(N_O + H) near the a-SiO2/a-InGaZnO4 interface (model 2), in the amorphous InGaZnO4, 1.5 Å away from interface 1
functional: HSE06
remark: one site in one model; an unsure charge correction; the passivant doesn't stay bonded at the defect; includes a wider rearrangement of the stack; its depth differs with its charge; not checked against measurements
detachment energy of hydrogen as a free atom, with the charge state staying at +3: 4.88 eV